Simulation summary

At the PW91 level, GaInPSb [R3m, no. 160] shows a lowest optical-branch frequency at the BZ center (negative for an imaginary mode) of 48.90 1/cm. At the PBE level, TaSTe [F-43m, no. 216] (at the lattice parameters of ReSTe) shows a lowest optical-branch frequency at the BZ center (negative for an imaginary mode) of 71.88 1/cm. According to vdW-DF-cx, HfSnO4 [P-4m2] has a lowest optical-branch frequency at the BZ center (negative for an imaginary mode) of 33.47 1/cm. According to GFN1-xTB (tight binding), SiGe [Cm, no. 8] (under biaxial strain of +1.6% in the (010) plane, other dimensions fixed) has a lowest optical-branch frequency at the BZ center (negative for an imaginary mode) of 80.03 1/cm. At the PBE level, TiLaAsO6 [P312, no. 149] shows a lowest optical-branch frequency at the BZ center (negative for an imaginary mode) of 103.1 1/cm, a mean high-frequency relative permittivity of 4.698, a mean long-wavelength refractive index of 2.167 and a Δn (n_e − n_o) of -0.204. At the EAM (force field) level, Al9Ta2Ti [Fmmm, no. 69] ((001) in-plane biaxial strain of +0.5%) shows a lowest optical-branch frequency at the BZ center (negative for an imaginary mode) of -28.43 1/cm. At the PET-MAD-S 1.6 (machine-learned potential) level, SnAl2 [P-3m1] (on the lattice of GaAl2) shows a lowest optical-branch frequency at the BZ center (negative for an imaginary mode) of 104.8 1/cm. At the PET-OMAD-S (machine-learned potential) level, Sn2CuAu [P-3m1, no. 164] (uniaxial [0001] strain of -2.4%) shows a lowest optical-branch frequency at the BZ center (negative for an imaginary mode) of 76.69 1/cm. At the PBEsol level, AlGaIn2O6 [P-6m2, no. 187] ((11-20) in-plane biaxial strain of -1%) shows a lowest optical-branch frequency at the BZ center (negative for an imaginary mode) of 87.59 1/cm, a mean high-frequency relative permittivity of 4.199 and a mean long-wavelength refractive index of 2.049. According to PBEsol, Bi2FeAlO6 [R3] has a lowest optical-branch frequency at the BZ center (negative for an imaginary mode) of 87.38 1/cm. At the MACE-MPA-0+D3(BJ) (machine-learned potential) level, 2H-WSe2 [P63/mmc, no. 194] (-3.6% [0001] uniaxial strain, lateral dimensions fixed) shows a lowest optical-branch frequency at the BZ center (negative for an imaginary mode) of 18.68 1/cm. According to rigid-ion Morse (force field), Al2O3 [R3m, no. 160] ((0001) in-plane biaxial strain of -0.75%) has a lowest optical-branch frequency at the BZ center (negative for an imaginary mode) of 181.6 1/cm. At the PBE level, Zn2PtPd [P4/mmm, no. 123] shows a lowest optical-branch frequency at the BZ center (negative for an imaginary mode) of 101.0 1/cm. At the rigid-ion Morse (force field) level, Ba3Zr2SnO9 [Cmmm] shows a lowest optical-branch frequency at the BZ center (negative for an imaginary mode) of 93.05 1/cm. According to MACE-MPA-0 (machine-learned potential), Zr2TiKO6 [P4/mmm, no. 123] has a lowest optical-branch frequency at the BZ center (negative for an imaginary mode) of -285.8 1/cm. At the PET-OMat-S (machine-learned potential) level, L12 Cu3Au [Pm-3m] shows a lowest optical-branch frequency at the BZ center (negative for an imaginary mode) of 114.9 1/cm.